1. isolated system of one neutral boron atom and one neutral calcium atom, lowest electronic state found, relative to the separate atoms: scalar-relativistic LDA (remark: not checked against measurements) pair interaction energy at an interatomic distance of 0.8 Å 66.11 eV, pair interaction energy at an interatomic distance of 0.9 Å 39.68 eV, pair interaction energy at an interatomic distance of 1 Å 24.11 eV, pair interaction energy at an interatomic distance of 1.1 Å 15.05 eV, pair interaction energy at an interatomic distance of 1.2 Å 9.740 eV, pair interaction energy at an interatomic distance of 1.3 Å 6.487 eV
2. isolated system of one neutral thallium atom and one neutral lead atom, lowest electronic state found, relative to the separate atoms: scalar-relativistic Hartree-Fock (remark: not checked against measurements) pair interaction energy at an interatomic distance of 1 Å 436.8 eV, pair interaction energy at an interatomic distance of 1.1 Å 282.4 eV
3. isolated system of one neutral germanium atom and one neutral platinum atom, lowest electronic state found, relative to the separate atoms: scalar-relativistic ωB97M-V (remark: not checked against measurements; lacks spin-orbit coupling, which matters here) pair interaction energy at an interatomic distance of 1.6 Å 6.350 eV, pair interaction energy at an interatomic distance of 1.8 Å -1.319 eV, pair interaction energy at an interatomic distance of 2 Å -3.863 eV
4. isolated system of one neutral beryllium atom and one neutral lead atom, lowest electronic state found, relative to the separate atoms: scalar-relativistic CCSD(T) (remark: not checked against measurements; lacks spin-orbit coupling, which matters here) pair interaction energy at an interatomic distance of 0.8 Å 126.8 eV, pair interaction energy at an interatomic distance of 0.9 Å 80.79 eV, pair interaction energy at an interatomic distance of 1 Å 53.01 eV, pair interaction energy at an interatomic distance of 1.1 Å 35.50 eV, pair interaction energy at an interatomic distance of 1.2 Å 24.17 eV, pair interaction energy at an interatomic distance of 1.3 Å 16.61 eV
5. isolated system of one neutral chlorine atom and one neutral tin atom, lowest electronic state found, relative to the separate atoms: scalar-relativistic Hartree-Fock (remark: not checked against measurements) pair interaction energy at an interatomic distance of 0.6 Å 920.3 eV, pair interaction energy at an interatomic distance of 0.7 Å 548.5 eV, pair interaction energy at an interatomic distance of 0.8 Å 332.9 eV, pair interaction energy at an interatomic distance of 0.9 Å 211.2 eV, pair interaction energy at an interatomic distance of 1 Å 139.5 eV, pair interaction energy at an interatomic distance of 1.1 Å 94.44 eV
6. isolated system of one neutral lithium atom and one neutral nickel atom, lowest electronic state found, relative to the separate atoms: scalar-relativistic ωB97M-V (remark: not checked against measurements) pair interaction energy at an interatomic distance of 0.3 Å 713.8 eV, pair interaction energy at an interatomic distance of 0.35 Å 480.7 eV, pair interaction energy at an interatomic distance of 0.4 Å 336.9 eV, pair interaction energy at an interatomic distance of 0.45 Å 244.1 eV, pair interaction energy at an interatomic distance of 0.5 Å 181.2 eV, pair interaction energy at an interatomic distance of 0.6 Å 103.3 eV
7. isolated system of one neutral silver atom and one neutral lead atom, lowest electronic state found, relative to the separate atoms: scalar-relativistic MP2 (remark: not checked against measurements) pair interaction energy at an interatomic distance of 0.9 Å 516.5 eV, pair interaction energy at an interatomic distance of 1 Å 328.9 eV, pair interaction energy at an interatomic distance of 1.1 Å 214.1 eV
8. isolated system of one neutral oxygen atom and one neutral iodine atom, lowest electronic state found, relative to the separate atoms: scalar-relativistic LDA (remark: not checked against measurements) pair interaction energy at an interatomic distance of 1.8 Å -4.098 eV
9. isolated system of one neutral niobium atom and one neutral thallium atom, lowest electronic state found, relative to the separate atoms: scalar-relativistic r²SCAN (remark: not checked against measurements; lacks spin-orbit coupling, which matters here) pair interaction energy at an interatomic distance of 1.8 Å 10.85 eV, pair interaction energy at an interatomic distance of 2 Å 3.963 eV, pair interaction energy at an interatomic distance of 2.2 Å 0.512 eV, pair interaction energy at an interatomic distance of 2.4 Å -1.048 eV, pair interaction energy at an interatomic distance of 2.6 Å -1.651 eV
10. an isolated pair of neutral Ta atoms, lowest electronic state found, relative to the separate atoms: scalar-relativistic PBE0 (remark: not checked against measurements) pair interaction energy at an interatomic distance of 0.9 Å 433.8 eV, pair interaction energy at an interatomic distance of 1 Å 254.8 eV
11. isolated system of one neutral iodine atom and one neutral xenon atom, lowest electronic state found, relative to the separate atoms: scalar-relativistic r²SCAN (remark: not checked against measurements) pair interaction energy at an interatomic distance of 0.35 Å 10205.1 eV, pair interaction energy at an interatomic distance of 0.4 Å 7146.9 eV, pair interaction energy at an interatomic distance of 0.45 Å 5130.9 eV, pair interaction energy at an interatomic distance of 0.5 Å 3783.2 eV, pair interaction energy at an interatomic distance of 0.6 Å 2104.3 eV, pair interaction energy at an interatomic distance of 0.7 Å 1268.7 eV
12. isolated system of one neutral sodium atom and one neutral yttrium atom, lowest electronic state found, relative to the separate atoms: scalar-relativistic Hartree-Fock (remark: not checked against measurements) pair interaction energy at an interatomic distance of 1.8 Å 6.070 eV, pair interaction energy at an interatomic distance of 2 Å 3.479 eV, pair interaction energy at an interatomic distance of 2.2 Å 2.080 eV, pair interaction energy at an interatomic distance of 2.4 Å 1.262 eV, pair interaction energy at an interatomic distance of 2.6 Å 0.775 eV, pair interaction energy at an interatomic distance of 2.8 Å 0.509 eV
13. an isolated pair of neutral Sc and Te atoms, lowest electronic state found, relative to the separate atoms: scalar-relativistic r²SCAN (remark: not checked against measurements) pair interaction energy at an interatomic distance of 2 Å -0.504 eV, pair interaction energy at an interatomic distance of 2.2 Å -2.953 eV
14. an isolated pair of neutral Ne and Ag atoms, lowest electronic state found, relative to the separate atoms: scalar-relativistic ωB97M-V (remark: not checked against measurements) pair interaction energy at an interatomic distance of 1.8 Å 2.449 eV, pair interaction energy at an interatomic distance of 2 Å 1.121 eV, pair interaction energy at an interatomic distance of 2.2 Å 0.532 eV, pair interaction energy at an interatomic distance of 2.4 Å 0.259 eV, pair interaction energy at an interatomic distance of 2.6 Å 0.127 eV, pair interaction energy at an interatomic distance of 2.8 Å 0.061 eV
15. an isolated pair of neutral Ga and Sb atoms, lowest electronic state found, relative to the separate atoms: scalar-relativistic r²SCAN (remark: not checked against measurements) pair interaction energy at an interatomic distance of 0.7 Å 750.7 eV, pair interaction energy at an interatomic distance of 0.8 Å 459.8 eV, pair interaction energy at an interatomic distance of 0.9 Å 280.0 eV, pair interaction energy at an interatomic distance of 1 Å 170.9 eV, pair interaction energy at an interatomic distance of 1.1 Å 105.9 eV, pair interaction energy at an interatomic distance of 1.2 Å 66.83 eV
16. isolated system of one neutral arsenic atom and one neutral bismuth atom, lowest electronic state found, relative to the separate atoms: scalar-relativistic ωB97M-V (remark: not checked against measurements) pair interaction energy at an interatomic distance of 0.8 Å 620.3 eV, pair interaction energy at an interatomic distance of 0.9 Å 381.3 eV, pair interaction energy at an interatomic distance of 1 Å 237.3 eV